Computed values

We ran r²SCAN+rVV10 on HfO6PbSn2 (No. 146) and found that its computed band gap Eg is 1.16 eV.
When Hg2SSe2Te2Zn3 (No. 1) (P1 order with 59% unlike pairs) is calculated with Stillinger-Weber (force field), the speed of sound (shear waves, polycrystal) is 1.949 km s⁻¹ and the ΘD (elastic) is 218.7 K.
When Be2Cd5S8Zn (No. 5) (on the lattice of Be2Mg5ZnS8) is calculated with HSE, the computed smallest direct gap is 3.105 eV.
We ran rev-vdW-DF2 on BrH2La (No. 166) and found that its volume is 18.5 A^3/atom.
We ran GGA-PBEsol on CoGaMn4 (No. 12) (remark: doubtful) and found that its mean Co-site bond distance (CN = 12) is 2.487 angstrom.
When Nb5Sb (No. 65) is calculated with BEEF-vdW, the volume is 18.6 A^3/atom.
When AuInNi2Sb (No. 156) is calculated with vdW-DF-cx, the enthalpy of formation is -0.04 eV atom⁻¹.
We ran r²SCAN0 on In2PbZrO6 (R3) (on the lattice of Sc2PbZrO6) and found that its computed band gap Eg is 4.87 eV.
When Cd4S5Zn (No. 119) (-2.4% biaxial strain in the (001) plane) is calculated with rSCAN, the onset of the high-absorption region (α ≥ 10/μm) is 3.200 eV, the reflectivity R(λ = 589 nm) is 19.60 %, the optical constant n at 589 nm is 2.565, the optical constant n at 193 nm is 2.413 and the k at 193 nm is 1.715.
We ran vdW-DF2 on ZnCN2 (zinc cyanamide) (No. 166) (+1% uniaxial strain along [1-100]) and found that its E(ε) − E(0) is 0.480 meV per atom and its σ_uniaxial (tensile > 0) is 1.179 GPa.
We ran AM05 on C2Hf3Sb (No. 194) (+0.75% biaxial strain in the (0001) plane) and found that its density of states N(E) averaged over approximately EF ± 0.4 eV is 0.342 states/eV per atom.
When MgSb2Sn2 (No. 166) is calculated with GGA-PBEsol, the enthalpy of formation is -0.13 eV atom⁻¹.
We ran GGA-PBEsol on B7NAs6 (I-4m2) (on the lattice of B7NP6) and found that its density of states N(E) averaged over approximately EF ± 0.4 eV is 0.024 states/eV per atom.
We ran SevenNet-l3i5 (machine-learned potential) on CaSeO4 (I41/a) and found that its enthalpy of formation is -1.63 eV atom⁻¹. When CaSeO4 (phase not stated) is measured, the formation enthalpy is -1120 kJ/mol.
When NaSrHfNbO6 (F-43m) (+3% biaxial strain in the (001) plane) is calculated with r²SCAN, the computed smallest direct gap is 2.789 eV.
We ran vdW-DF2 on S3SeTaW (No. 160) and found that its computed band gap Eg is 0.00 eV.
We ran GGA-PBEsol on InNi3S2Sn (No. 166) and found that its density of states N(E) averaged over approximately EF ± 0.2 eV is 0.497 states/eV per atom.
We ran r²SCAN+D3(BJ) on C2H4S2 (Pna21) and found that its volume is 13.7 A^3/atom.
When CrO (chromium monoxide) (No. 131) (-1.6% biaxial strain in the (001) plane) is calculated with WC, the net spin moment is 0.00 μB per atom.
When AlGa2PS3 (No. 8) is calculated with LDA (remark: doubtful), the electron effective mass is 0.20 m0.
When AgTl5 (No. 123) is calculated with r²SCAN, the volume is 27.7 A^3/atom.
We ran r²SCAN on Ir3Sc4 (No. 166) and found that its density of states N(E) averaged over approximately EF ± 0.2 eV is 0.580 states/eV per atom.
When Pb3O4 (lead(II,IV) oxide) (No. 55) (at 6 GPa) is calculated with HSE, the longest Pb bond length in the first coordination shell is 2.801 angstrom and the volume change is -11.36 %.
When AsB6P5 (No. 8) is calculated with PBEsol+D3(BJ), the computed smallest direct gap is 1.349 eV.
When Ag8Si (I4/mmm) is calculated with r²SCAN, the ρ_calc is 9.677 g/cm³, the mean nearest-neighbor separation is 2.851 angstrom, the unit-cell parameter a is 8.647 angstrom, the length of lattice vector c is 4.090 angstrom and the mean Ag-site bond distance (CN = 12) is 2.888 angstrom.
We ran PET-OMat-S (machine-learned potential) on Y2Ni2Ga3 (C2/m) and found that its minimum optical phonon frequency ω_min at the Γ point (imaginary modes negative) is 91.69 cm⁻¹.
When C2PtTb (No. 38) (+2% uniaxial strain along [100]) is calculated with mBEEF, the computed band gap Eg is 0.00 eV.
When As2MgO6 (No. 162) is calculated with GGA-PBEsol (remark: without LO-TO splitting), the ω_max(Γ) is 726 cm⁻¹.
When SrZrO3 (Pnma) (+3% biaxial strain in the (100) plane) is calculated with r²SCAN, the E(ε) − E(0) is 21.95 meV per atom and the average in-plane stress (σxx + σyy)/2 (tensile > 0) is 8.010 GPa.
When GaLaNPt (No. 129) (-1.2% uniaxial strain along [100]) is calculated with optB88-vdW, the density of states N(E) averaged over approximately EF ± 0.2 eV is 0.323 states/eV per atom.
We ran mBEEF on CoGa2MgSr (No. 123) (spins ferromagnetic) and found that its spin polarisation near the Fermi level is 16.03 % and its largest atomic spin magnetic moment is 0.756 Bohr magnetons.
When TaV8 (No. 139) is calculated with MACE-MPA-0 (machine-learned potential), the enthalpy of formation is 0.02 eV atom⁻¹.